Computed values

With GGA-PBEsol, we obtain for Ba2LaNdN2 in P4mm (remark: doubtful: the cell and its end members may not have kept one structure) a ΔH_mix relative to BaLaN (P4/nmm) and BaNdN (P4/nmm) of -7.008 meV/atom.